{"compound": "hydroxylated monoclinic HfO2(-111) surface (2.3 terminal OH/nm², 2.3 bridging OH/nm²)", "system": "Si atom (bonded to C and 3 Cl, and to O of the surface) of intact adsorbed Si(nPr)Cl3, surface coverage 0.76 nm⁻²", "method": "r2SCAN ΔSCF on r2SCAN+rVV10 geometries", "remark": "not checked against measurements; at best metastable, as a reacted form is lower", "core-level Si 2p3/2 binding-energy shift (relative to Si bonded to C and 3 Cl in gaseous Si(nPr)Cl3) [eV]": -0.91, "initial-state part of the Si 2p3/2 shift (relative to Si bonded to C and 3 Cl in gaseous Si(nPr)Cl3) [eV]": 0.23, "final-state (screening) part of the Si 2p3/2 shift (relative to Si bonded to C and 3 Cl in gaseous Si(nPr)Cl3) [eV]": -1.14}